DFT results

TiAu4 [C2/m], Pb substituting for Au, 1 in 24
functional: optB88-vdW
N(E) within ~0.4 eV of EF: 0.786 states/eV per atom

Nb2Ru3Ni3Al4 [P1]
functional: hybrid DFT (HSE06)
N(E) within ~0.4 eV of EF: 0.337 states/eV per atom

SrAu3Ge [C2/m, monoclinic], neutral strontium monovacancy, calculated in a cell of 30 atoms
functional: hybrid DFT (HSE06)
remark: doubtful: the average over energy may be far from the value at the Fermi level itself, and can even change the other way
N(E) within ~0.4 eV of EF: 0.273 states/eV per atom

PdAu3Cu2In3 [P-62m, hexagonal], neutral copper monovacancy, vs. pure elements, 27 atoms/cell
functional: r2SCAN+SOC
remark: doubtful: it includes the strain energy of another functional's geometry
E_f: -0.2 eV

Ti6Al7 [R-3m, rhombohedral], neutral titanium monovacancy (16-fold site), calculated in a cell of 52 atoms
functional: DFT-PBEsol
N(E) within ~0.4 eV of EF: 0.668 states/eV per atom

Sr2In3 [Fdd2, orthorhombic]
functional: DFT (r2SCAN)
formation energy from the elements: -0.6 eV per atom

RhSbO4 [P21/c], (010) surface, 9.2 Å film
functional: hybrid DFT (HSE06)
average nearest-neighbor distance: 1.955 Å
z_max − z_min of the slab's atomic positions: 8.855 Å
minimum distance between any two atoms: 1.907 Å

Sb2SeS2, sheet
functional: DFT-PBEsol
average electron effective mass: 0.19 m_0

MgRhSi2 [Cmcm], (010) surface, 13.4 Å film
functional: v2-sregTM
calculated electronic band gap: 0.0 eV

TiPd2Sn [I4/mmm]
functional: DFT-PBEsol
bulk modulus: 166 GPa

Co2PdAl3 [P4/mmm, tetragonal]
functional: DFT-PBEsol
lowest zone-centre optic mode frequency (negative when imaginary): 102.8 1/cm

YBi3C6N12 [R3, rhombohedral]
functional: DFT (r2SCAN)
formation energy referenced to the R-3c phases of Y2C3N6 and Bi2C3N6: -1.345 meV/atom

In2Ga4P3As3 [P1], neutral As-on-In antisite (next to 2 As and 2 P), 24-atom cell
functional: r2SCANh
calculated largest energy gap near the Fermi level: 0.446 eV
calculated gap between the highest occupied and lowest unoccupied levels: 0.446 eV

TaIr, (101)-oriented slab, ~11 Å slab cut parallel to {210} of the cubic parent structure, with Pd occupying the outermost Ir sites
functional: mBEEF
N(E) within ~0.2 eV of EF: 0.835 states/eV per atom

AgZnInTe3 [Cm, monoclinic]
functional: PET-OMat-S (machine-learned potential)
volume per atom: 33 A^3/atom

Ga4NP2Sb [P3m1, trigonal], neutral antimony antisite on the nitrogen site, calculated in a cell of 32 atoms
functional: r2SCAN+SOC
N(E) within ~0.4 eV of EF: 0.119 states/eV per atom

Th2Ge, (101)-oriented slab, approximately 12 Å thick
functional: SG4
calculated electronic band gap: 0.0 eV

ordered Ta0.4Nb0.6Ru [P2/m, monoclinic], neutral tantalum antisite on the ruthenium site (next to 4 Nb, 6 Ru and 4 Ta), calculated in a cell of 30 atoms
functional: hybrid DFT (HSE06)
N(E) within ~0.4 eV of EF: 0.540 states/eV per atom

Ba2Mg4Sn3Sb [P-4m2, tetragonal], neutral barium interstitial, vs. pure elements, 30 atoms/cell
functional: DFT (r2SCAN)
E_f: 3.0 eV

YNiGa2 [Cmcm, orthorhombic], (001) facet, 9.9 Å thick film
functional: SOGGA
work function Φ: 4.1 eV

Ta5Si3N [P63/mcm]
functional: optB88-vdW
N(E) within ~0.4 eV of EF: 0.372 states/eV per atom

Sr2Ir2GaSi [P4mm, tetragonal], neutral iridium monovacancy, calculated in a cell of 24 atoms
functional: DFT-PBEsol
N(E) within ~0.4 eV of EF: 0.515 states/eV per atom

Sr2PdAl [R3m], (11-20) surface, 17.4 Å film
functional: DFT (r2SCAN)
N(E) within ~0.2 eV of EF: 0.758 states/eV per atom

AlGeO3 [P-31m, trigonal]
functional: mTASK
calculated electronic band gap: 5.1 eV